cubic RuScBa₂O₆ (space group No. 225) | HSE | net magnetization: 0.0 μB/atom
tetragonal Tl₁₀Cd₂Cs₃ (space group No. 107) | r²SCAN | net magnetization: 0.0 μB/atom
tetragonal Bi₂Tl₃Pd₁₅ (space group No. 123) | r²SCAN | net magnetization: 0.0 μB/atom
BaSrOTe (space group P4/nmm) | r2SCAN+rVV10 | net magnetization: 0.0 μB/atom
rhombohedral Ni₂YbSm₄B₆ (space group No. 166) | r²SCAN (remark: 4f moments left out; the magnetic order is undecided) | net magnetization: 0.0 μB/atom
orthorhombic FeK₃O₄ (space group No. 42) | r²SCAN | net magnetization: 0.0 μB/atom
UHf2N2 (space group R-3m) | r²SCAN | net magnetization: 0.0 μB/atom
rhombohedral PtCaO₃ (space group No. 148) | vdW-DF3-opt2 | net magnetization: 0.0 μB/atom
monoclinic AuCsS₃ (space group No. 15) | r2SCAN+rVV10 | net magnetization: 0.0 μB/atom
ZrGa (space group I41/amd) | r²SCAN | net magnetization: 0.0 μB/atom
monoclinic CoNiF₆ (space group No. 14) | r2SCAN+U | net magnetization: 0.4 μB/atom
trigonal Ta₄Cs₂O₁₁ (space group No. 164) | r²SCAN | net magnetization: 0.0 μB/atom